According to r2SCAN, a Ge_Mo center in molybdenum mononitride in Pnma, orthorhombic (remark: not checked against measurements; the perfect host can distort, which makes this less sure) has a dissolution energy of Ge with elemental bulk Ge and Mo as reference states of 3.70 eV.
At the optB86b-vdW on r²SCAN geometries level, a Rh_N center in tungsten mononitride in Pm-3m, cubic (remark: not checked against measurements) shows a dissolution energy of Rh with bulk Rh and N2 as reference states of 3.80 eV.
According to r²SCAN+rVV10 on rescaled r²SCAN geometries, C bound to the N vacancy in ditantalum nitride in P-31m, trigonal (energetically preferred inequivalent N site, C surrounded by 6 Ta, with vacancy formation, relative to diamond and elemental N) (remark: not checked against measurements) has a dissolution energy neglecting zero-point vibrations of 0.90 eV.
According to optB86b-vdW on r²SCAN geometries, a Rh_B center in titanium diboride in P6/mmm, hexagonal (chemical potentials bounded by the elemental phases or spontaneous vacancy formation, competing compounds not considered) (remark: not checked against measurements; may not be converged with the cell's size) has a solution energy of Rh under Ti-rich conditions, relative to bulk Rh of 4.20 eV and a solution energy of Rh under B-rich conditions, relative to bulk Rh of 5.84 eV.